{"formula": "MeOH adsorbed on β-Si3N4(0001) with 6.0 OH and 6.0 NH per nm²", "case": "0.67 intact molecules per nm²", "xc": "ωB97M-V//r2SCAN+rVV10", "remark": "not checked against measurements; the surface is metastable, as it has a lower form", "adsorption energy (negative if bound) [eV]": -0.67}
{"formula": "HfCl4 on Si(111) whose top Si atoms each carry one OH", "case": "0.87 intact molecules per nm²", "xc": "RPA+rSE@PBEsol//r2SCAN+rVV10", "remark": "not checked against measurements; an idealized termination", "adsorption energy (negative if bound) [eV]": -1.29}